Calculated properties

We ran r2SCAN+rVV10 on a surface Ru atom (bonded to 9 Ru, and to F of the adsorbate; 1.2 Å below the adsorbate-free surface's top heavy atom) beside intact adsorbed ClF3 on Ru(0001)-(2×2) with 0.25 ML of O in hcp sites (at a coverage of 0.99/nm²) (remark: partly dissociated, with a bond stretched by over 18%; at best metastable, as a reacted form is lower) and found that its lower end of the Ru–Ru bond-length range is 2.57 angstrom, its length of the longest ruthenium–ruthenium bond is 2.73 angstrom and its ruthenium–fluorine bond distance to the adsorbate is 2.05 angstrom.